| crystal | space group | method | result |
|---|---|---|---|
| Ca2Ru3O8 | C2/m | r2SCAN | C11 193 GPa; C12 86.4 GPa; C13 90.1 GPa; C22 270 GPa; C23 111 GPa; C33 200 GPa |
| intermetallic Pd₃Ga₂ | R3̄m | r2SCAN | bare Drude plasma energy 6.25 eV; smallest principal value of unscreened ħω_p 4.58 eV; position of the lowest plasmon resonance 12.50 eV; quasi-static Q_LSPR (−ε1/ε2) at 633 nm 0.72; solar absorptivity of the opaque material 36 %; daylight transmittance of a 10 nm film 39 % |
| intermetallic Ni₅Al | C2/m | r2SCAN | C44 138 GPa; C55 83.2 GPa; C66 141 GPa; C15 43.7 GPa; C25 0.8 GPa; C35 -41.2 GPa |
| PbZn(SeO₄)₂ | R3̄ | r2SCAN | hole effective mass in the ab plane 5.7 mₑ; mh* (∥ c) 4.0 mₑ |
| intermetallic Rh₄CuAl₃ | R3̄m | r2SCAN | ε2 at 3 eV excluding the intraband (Drude) term 14; ε2 at 5 eV excluding the intraband (Drude) term 4.5 |
| Hf₄ZrN₆ (hafnium zirconium nitride) | Cmcm | r2SCAN | product of resistivity and electron mean free path along the least favourable axis 39.1 ×10⁻¹⁶ Ω m² |
| CsLiBaBr₄ (cesium lithium barium bromide) | P2₁/m | r2SCAN+rVV10 | mean Cs Bader volume 40.2 Å³; mean Li Bader volume 3.5 Å³; mean Ba Bader volume 27.7 Å³; mean Br Bader volume 42.3 Å³ |
| C6I2F4 | P21/c | HSE06 | calculated E_gap 4.03 eV |